DFT results

Compound & Space group & Functional & Resistivity ρ at 300 K [uOhm cm] \\
\hline
TiP-type hafnium phosphide & - & GGA-PBEsol & 23.9 \\
Sc2RuIn & P4/mmm, #123 & r²SCAN & 13.5 \\
Ac2Pd5Ag & I4/mmm, #139 & r²SCAN & 5.4 \\
LaPdSi3 & I4mm, #107 & r²SCAN & 21.5 \\
Pt2BeZn & P4/mmm, #123 & r²SCAN & 4.0 \\
Th3RhAl3Si2 & P-62m, #189 & GGA-PBEsol & 49.8 \\
MgZrRh2 & Fm-3m, #225 & r²SCAN & 10.2 \\
YCuSn & P63mc, #186 & GGA-PBEsol & 21.8 \\